Computed values

formula, system, theory, remark, result
Co_Si substitutional defect at the coincidence-site-lattice interface of Si-terminated CoSi₂(111) and Ti(0001), "area per antisite 0.86 nm², commensurate at 7:12 surface cells, twist angle of 10.9°, in-plane strains of -2.2% and -2.2% in Ti", DFT (r2SCAN), "not checked against measurements; an idealized interface, with no sites tried inside the Ti; the partner has distorted; the host has moments that may be an artifact; the interface was relaxed in a higher electronic state; the conductor would break within itself first", free-surface segregation energy from a substitutional site in bulk CoSi2 (negative if bound) (antisite atom on the Ti fracture surface) 0.70 eV
gaseous CoCp(CO)(N2), name: carbonyl(cyclopentadienyl)(dinitrogen)cobalt, binary-encounter-Bethe (BEB) theory on Hartree-Fock orbitals with an ωB97M-V threshold, not checked against measurements; its ionization threshold is unsure; Hartree-Fock's electronic state may differ from DFT's; a ground state's spin is unsure, peak total electron-impact ionization cross section 18.5 Å²; electron energy at the peak of the ionization cross section 89 eV